Calculated properties

reaction Mo(CH2CHCH2)Cp(CO)2* → Mo(CH2CHCH2)Cp(CO)* + CO* on Mo(321) precovered with 10.8 H per nm², 1.67 nm² cell
functional: harmonic transition-state theory on RPBE//rev-vdW-DF2
remark: an adsorbate's ring lies on the surface, and has nearly left its metal; the saddle has no imaginary mode on a rigid slab; may be too fast, as any rise to the separated fragments isn't counted; the reactant is unbound in this method, so this means little
log10 of the rate constant of the forward reaction in s⁻¹ at 200 °C: 13.0
log10 of the rate constant of the forward reaction in s⁻¹ at 300 °C: 13.1
log10 of the rate constant of the forward reaction in s⁻¹ at 400 °C: 13.1

reaction iPr-dad* → CH3CH(CH3)NCHCNCH(CH3)CH3* + H* on Co/Si-terminated CoSi2(110), iPr-dad: 1,4-diisopropyl-1,4-diazabutadiene
functional: harmonic transition-state theory on optB88-vdW//rev-vdW-DF2
remark: the same calculation in rev-vdW-DF2 missed its lab check on barriers
log10 of the rate constant of the forward reaction in s⁻¹ at 200 °C: 9.4
log10 of the rate constant of the forward reaction in s⁻¹ at 300 °C: 10.1
log10 of the rate constant of the forward reaction in s⁻¹ at 400 °C: 10.7
common logarithm of the rate constant of the back reaction in s⁻¹ per site, at 300 °C and unit coverages: 7.6
log10 of the reaction probability per gas-surface collision at 300 °C: 0.0

bond scission in AlH(CH3)2* yielding Al(CH3)2* + H* on Al-terminated RuAl(100) after adsorption of an additional 14.9 Al atoms nm⁻², 1.07 nm² cell
functional: harmonic transition-state theory on RPBE//rev-vdW-DF2
remark: the barrier may be too high, as the path starts above the reactants' lowest state; the layer is metastable
log10 of the rate constant of the forward reaction in s⁻¹ at 200 °C: 6.8
log10 of the rate constant of the forward reaction in s⁻¹ at 300 °C: 7.8
log10 of the rate constant of the forward reaction in s⁻¹ at 400 °C: 8.5
common logarithm of the rate constant of the back reaction in s⁻¹ per site, at 300 °C and unit coverages: 8.4
log10 of the reaction probability per gas-surface collision at 300 °C: -1.6

CH3CH(CH3)OH* → CH3CH(CH3)O* + H* on Ru(0001) with 1.3 2,3-dimethylbutadiene molecules per nm² preadsorbed, 1.59 nm² cell, dmbd: 2,3-dimethylbutadiene
functional: harmonic transition-state theory on rev-vdW-DF2
remark: this method missed its lab check on clean surfaces' barriers; may be too fast, as any rise to the separated fragments isn't counted
log10 of the rate constant of the forward reaction in s⁻¹ at 200 °C: 9.2
log10 of the rate constant of the forward reaction in s⁻¹ at 300 °C: 9.8
log10 of the rate constant of the forward reaction in s⁻¹ at 400 °C: 10.3

SiH2I2* dissociation into SiHI2* and H* on the Si-terminated (112) surface of tetragonal MoSi2 with 5.6 preadsorbed I atoms per nm², 1.24 nm² cell
functional: harmonic transition-state theory on optB88-vdW//rev-vdW-DF2
remark: the same calculation in rev-vdW-DF2 missed its lab check on clean surfaces' barriers; the surface itself rearranges; the barrier may be far too high, as the path may not begin at the reactant's lowest pose; the layer rearranges into a higher form than its reference, and a lower one may exist; the search may have missed a lower arrangement of the layer
log10 of the rate constant of the forward reaction in s⁻¹ at 200 °C: -3.0
log10 of the rate constant of the forward reaction in s⁻¹ at 300 °C: -0.2
log10 of the rate constant of the forward reaction in s⁻¹ at 400 °C: 1.8

reaction Ni(CH3CH(CH2)CH3)(tmeda)Cl* → Ni(CH3C(CH2)CH3)(tmeda)Cl* + H* on Al-terminated Ni2Al3(10-11), tmeda: tetramethylethylenediamine
functional: harmonic transition-state theory on r2SCAN+rVV10//rev-vdW-DF2
remark: the same calculation in rev-vdW-DF2 missed its lab check on barriers; may include the slab's own magnetism; further bonds break past the saddle
log10 of the rate constant of the forward reaction in s⁻¹ at 200 °C: 4.0
log10 of the rate constant of the forward reaction in s⁻¹ at 300 °C: 5.6
log10 of the rate constant of the forward reaction in s⁻¹ at 400 °C: 6.8

the reaction Ni(EtCp)* → Ni(cyclo[C(CHCH3)CHCHCHCH])* + H* on Ni/Si-terminated NiSi(010) (axes b < a < c)
functional: harmonic transition-state theory on optB88-vdW//rev-vdW-DF2
remark: the same calculation in rev-vdW-DF2 missed its lab check on barriers; the barrier may be too low, as DFT didn't follow the whole path
log10 of the rate constant of the forward reaction in s⁻¹ at 200 °C: 7.4
log10 of the rate constant of the forward reaction in s⁻¹ at 300 °C: 8.4
log10 of the rate constant of the forward reaction in s⁻¹ at 400 °C: 9.1

the reaction HCHO* → HCO* + H* on Ir(111) precovered with 1.9 (Cp) per nm², 1.61 nm² cell
functional: harmonic transition-state theory on r2SCAN+rVV10//rev-vdW-DF2
remark: the same calculation in rev-vdW-DF2 missed its lab check on clean surfaces' barriers; the layer has a lower arrangement that the search missed; the saddle is mainly another motion than the bond's breaking
log10 of the rate constant of the forward reaction in s⁻¹ at 200 °C: 11.7
log10 of the rate constant of the forward reaction in s⁻¹ at 300 °C: 11.9
log10 of the rate constant of the forward reaction in s⁻¹ at 400 °C: 12.1
common logarithm of the rate constant of the back reaction in s⁻¹ per site, at 300 °C and unit coverages: 4.7

reaction HfCpCl3* → HfCl3* + (Cp)* on Hf/N-terminated HfN(100)
functional: harmonic transition-state theory on rev-vdW-DF2
remark: this method missed its lab check on barriers; DFT didn't follow the whole path
log10 of the rate constant of the forward reaction in s⁻¹ at 200 °C: 5.1
log10 of the rate constant of the forward reaction in s⁻¹ at 300 °C: 6.5
log10 of the rate constant of the forward reaction in s⁻¹ at 400 °C: 7.6
common logarithm of the rate constant of the back reaction in s⁻¹ per site, at 300 °C and unit coverages: 8.8
log10 of the reaction probability per gas-surface collision at 300 °C: 0.0

the reaction HCOOH* → CHOH* + O* on Rh(111) precovered with 1.9 (MeCp) per nm², 1.57 nm² cell
functional: harmonic transition-state theory on RPBE//rev-vdW-DF2
remark: the reactant is unbound in this method, so this means little
log10 of the rate constant of the forward reaction in s⁻¹ at 200 °C: 0.6
log10 of the rate constant of the forward reaction in s⁻¹ at 300 °C: 2.7
log10 of the rate constant of the forward reaction in s⁻¹ at 400 °C: 4.1

step cyclo[CH(SiCl3)CHCHCHCH]* → (C5H5)* + SiCl3* on Si/Ti-terminated C54-TiSi2(131) (axes a < b < c)
functional: harmonic transition-state theory on optB88-vdW//rev-vdW-DF2
remark: the same calculation in rev-vdW-DF2 missed its lab check on barriers
log10 of the rate constant of the forward reaction in s⁻¹ at 200 °C: 10.1
log10 of the rate constant of the forward reaction in s⁻¹ at 300 °C: 10.7
log10 of the rate constant of the forward reaction in s⁻¹ at 400 °C: 11.1
common logarithm of the rate constant of the back reaction in s⁻¹ per site, at 300 °C and unit coverages: -8.7
log10 of the reaction probability per gas-surface collision at 300 °C: 0.0

elementary step Al(CH3)ClF* → Al(CH3)Cl* + F* on D0₂₃-type ZrAl3(110) with Al termination
functional: harmonic transition-state theory on r2SCAN+rVV10//rev-vdW-DF2
remark: the same calculation in rev-vdW-DF2 missed its lab check on barriers
log10 of the rate constant of the forward reaction in s⁻¹ at 200 °C: 7.0
log10 of the rate constant of the forward reaction in s⁻¹ at 300 °C: 8.1
log10 of the rate constant of the forward reaction in s⁻¹ at 400 °C: 8.8
common logarithm of the rate constant of the back reaction in s⁻¹ per site, at 300 °C and unit coverages: 10.3
log10 of the reaction probability per gas-surface collision at 300 °C: 0.0

TaBr* to Ta* + Br* step over Al-terminated Al3Ta(110) pre-covered by I at 2.9 per nm², 1.4 nm² cell
functional: harmonic transition-state theory on r2SCAN+rVV10//rev-vdW-DF2
remark: the same calculation in rev-vdW-DF2 missed its lab check on clean surfaces' barriers; an adsorbed state may be short-lived
log10 of the rate constant of the forward reaction in s⁻¹ at 200 °C: 8.4
log10 of the rate constant of the forward reaction in s⁻¹ at 300 °C: 9.2
log10 of the rate constant of the forward reaction in s⁻¹ at 400 °C: 9.7
common logarithm of the rate constant of the back reaction in s⁻¹ per site, at 300 °C and unit coverages: 10.3

reaction Ni(CH2CHCH2)(Cp)* → Ni(CH2CHCH2)* + (Cp)* on Ni-terminated δ-Ni2Si(100) (axes b < a < c) precovered with 5.7 CH3 per nm², 1.05 nm² cell
functional: harmonic transition-state theory on optB88-vdW//rev-vdW-DF2
remark: the same calculation in rev-vdW-DF2 missed its lab check on clean surfaces' barriers; the layer rearranges into a higher form than its reference, and a lower one may exist; no saddle, and the path may rise further; may be too fast, as any rise to the separated fragments isn't counted
log10 of the rate constant of the forward reaction in s⁻¹ at 200 °C: 5.4
log10 of the rate constant of the forward reaction in s⁻¹ at 300 °C: 6.7
log10 of the rate constant of the forward reaction in s⁻¹ at 400 °C: 7.6

Pt(cyclo-CCHCHCHCH)(CH3)3* → Pt(CH3)3* + cyclo-CCHCHCHCH* on Pt(111)
functional: harmonic transition-state theory on r2SCAN+rVV10//rev-vdW-DF2
remark: the same calculation in rev-vdW-DF2 missed its lab check on barriers; an adsorbate's ring lies on the surface, and has nearly left its metal; a pose with a barely broken bond is lower; the saddle has no imaginary mode on a rigid slab
log10 of the rate constant of the forward reaction in s⁻¹ at 200 °C: 9.1
log10 of the rate constant of the forward reaction in s⁻¹ at 300 °C: 9.8
log10 of the rate constant of the forward reaction in s⁻¹ at 400 °C: 10.4

elementary step AlH(CH3)2* → Al(CH3)2* + H* on CoAl(110) (Al/Co termination, CH2CHCH2 precoverage 3.3 nm⁻²), 0.91 nm² cell
functional: harmonic transition-state theory on optB88-vdW//rev-vdW-DF2
remark: the same calculation in rev-vdW-DF2 missed its lab check on clean surfaces' barriers
log10 of the rate constant of the forward reaction in s⁻¹ at 200 °C: 11.2
log10 of the rate constant of the forward reaction in s⁻¹ at 300 °C: 11.5
log10 of the rate constant of the forward reaction in s⁻¹ at 400 °C: 11.8
common logarithm of the rate constant of the back reaction in s⁻¹ per site, at 300 °C and unit coverages: 8.9
log₁₀ of the reaction probability per gas-surface collision at 300 °C, without blocking by the layer: 0.0